Q: What does r2SCAN give for the (100) surface plane of LaPt3Ga4 [P4/mmm] (half a layer of Pt2Ga2 termination above LaPtGa2)?
A: The surface energy is 1.3 J/m2.

Task: estimate the r2SCAN+U result for the (010) surface plane of vanadium dioxide [Pca21] (O termination above V, O and O).
Answer: surface energy 1.3 J/m2